First-principles data

compound & symmetry & case & method & result & expt. \\
\hline
KBiCu$_2$S$_3$ & P-1 & - & r2SCAN+rVV10 & density 5.13 g/cm³; energy above competing phases 43 meV/atom; cohesive energy 3.58 eV/atom & - \\
TiGe & P2$_1$3 & spin polarisation off & r²SCAN & density 6.15 g/cm³; cohesive energy 4.75 eV/atom; states at Fermi level 0.914 per eV per atom & TiGe (orthorhombic, Pmm2): density = 5.86 g/cm³ \\
monocalcium gallate (CaGa$_2$O$_4$) & P2$_1$/c & - & r²SCAN & density 4.37 g/cm³; energy above competing phases 1 meV/atom; cohesive energy 5.19 eV/atom & - \\
La(CN2)F & Cmcm & - & r²SCAN & density 4.95 g/cm³; energy above competing phases -18 meV/atom; cohesive energy 6.30 eV/atom & - \\
cubic Laves phase HfW$_2$ & - & - & r²SCAN & density 16.62 g/cm³; energy above competing phases -166 meV/atom; cohesive energy 7.60 eV/atom; states at Fermi level 0.36 per eV per atom & density = 17.03 g/cm³ (Cu2Mg type) \\
La$_2$PbO & R-3m & - & HSE & density 8.34 g/cm³; energy above competing phases 267 meV/atom & - \\
HfTiN & P3m1 & - & GGA-PBEsol & density 9.70 g/cm³; energy above competing phases 85 meV/atom; states at Fermi level 1.18 per eV per atom & - \\
Sc3CrO6 & R-3 & - & r2SCAN+U & density 4.14 g/cm³; energy above competing phases -7 meV/atom & - \\